C atom in an interstitial position near the boundary between nitrided SiO2 and 4H-SiC polar faces, 2.2 Å into the amorphous SiO2 from interface 2, the C face, (000-1), of 4H-SiC against nitrided SiO2, bonded to 1 O + 1 Si at charge +2, bonded to 1 O + 2 Si at charge -2
functional: HSE06
remark: one site in one model; a metastable level; includes a wider rearrangement of the stack; not converged with the cell's size; this method missed its lab check; includes rebonding
Franck–Condon level for +2 → +1 above the valence band top of 4H-SiC: 2.84 eV
relaxation energy after the vertical transition from charge +2 to +1: 1.31 eV
configuration-coordinate difference ΔQ between the +2 and +1 charge states: 7.7 amu^½ Å

α-cristobalite SiO2(101) with 4.9 single silanols per nm², reaction O-AlMe(OiPr)* + OH → O-Al(OH)(OiPr)* + Me (ligand's substitution by a radical; following O-H* + AlMe2(OiPr) → O-AlMe(OiPr)* + CH4; the grafted Al is bonded to one O and one OH of the surface), 1.63 nm² cell
functional: rev-vdW-DF2//r²SCAN+rVV10
remark: not checked against measurements
ΔE_rxn from the separated reactants to the separated products: -2.03 eV
reaction energy ΔE, separated reactants → adsorbed products (before desorption): -2.35 eV
desorption energy E_des (gaseous product): 0.32 eV

amorphous InGaZnO4, O atom (bonded to 2 In and 1 Ga; 2.73 Å from the defect) at an O vacancy holding one H (charge -1; as H on metal; the missing O was bonded to 3 In and 1 Zn; nearest metals In at 2.1 Å, In at 2.1 Å, In at 2.4 Å, Zn at 2.4 Å and Zn at 3.0 Å)
functional: LAK on r²SCAN geometries
remark: such values missed their lab check; a learned potential made the glass; it may ionize in a larger cell; metals trap two of the electrons, and in HSE06 such forms are almost never as stable as charge +1
C_Q(¹⁷O): 3.77 MHz

amorphous phase of ZrSiO4, reaction Zr-O + NH3 → Zr-NH2 + H-O of one molecule with one Zr-O bond, avg. over 3 typical bond sites
functional: PBE0-D3(BJ) on r²SCAN+rVV10 geometries
remark: barely checked against measurements; a learned potential made the glass; probably about 0.2 eV too low, to judge by coupled cluster on molecules; the search is unsure in glasses with a metal; at some sites the attacked bond doesn't fully break; at some sites it includes a lasting rearrangement of the glass
energy of the transition state with respect to the separated reactants (free molecule and glass): 2.04 eV